Simulation summary

Ga2TeSe, isolated sheet by PET-OMAD-S+D3(BJ) (machine-learned potential) (remark: doubtful: the cell and its end members may not have kept one structure) => enthalpy of mixing from the two-dimensional end members GaSe and GaTe of the same structure type 7.879 meV atom⁻¹